the reaction Ti(CH3)2Cp2* → Ti(CH3)2(Cp)* + (Cp)* on Si-terminated C54-TiSi2(111) precovered with 5.5 I per nm², 1.82 nm² cell by rev-vdW-DF2 (remark: DFT didn't follow the whole path) → Ti-C distance in the transition state (breaking bond) 3.06 Å, magnitude of the transition state's imaginary frequency (rigid slab) 38 cm-1, net Bader charge on the adsorbate in the transition state -0.04 e, zero-point correction to the forward barrier -0.08 eV